Calculated properties

[r2SCAN+U] Ce2AcUO8 (Pmmm): mean Bader charge (Ce) = 2.42 e, mean Bader charge (Ac) = 2.28 e, mean Bader charge (U) = 2.87 e, mean Bader charge (O) = -1.25 e
[r²SCAN] Ni2SnGe (P-6m2): mean Bader charge (Ni) = -0.32 e, mean Bader charge (Sn) = 0.53 e, mean Bader charge (Ge) = 0.11 e
[r²SCAN] Pt3Sc2Ge2 (Pbam, #55): mean Bader charge (Sc) = 1.67 e, mean Bader charge (Pt) = -1.15 e, mean Bader charge (Ge) = 0.05 e
[r²SCAN] AgRh2Sr5 (I4/mcm, #140): mean Bader charge (Sr) = 1.14 e, mean Bader charge (Rh) = -1.96 e, mean Bader charge (Ag) = -1.76 e
[r2SCAN+U] Rb4CaMn3F12 (Im-3m): mean Bader charge (Rb) = 0.90 e, mean Bader charge (Ca) = 1.65 e, mean Bader charge (Mn) = 1.64 e, mean Bader charge (F) = -0.85 e
[r2SCAN+U] Ni4Mo4O19 (P1, #1): mean Bader charge (Ni) = 1.46 e, mean Bader charge (Mo) = 2.78 e, mean Bader charge (O) = -0.89 e
[r²SCAN] Cu5Te2S2 (C2/m): mean Bader charge (Cu) = 0.39 e, mean Bader charge (Te) = -0.14 e, mean Bader charge (S) = -0.84 e
[r2SCAN+rVV10] CaBa3Sb2 (Immm, #71): mean Bader charge (Ba) = 1.02 e, mean Bader charge (Ca) = 0.92 e, mean Bader charge (Sb) = -1.99 e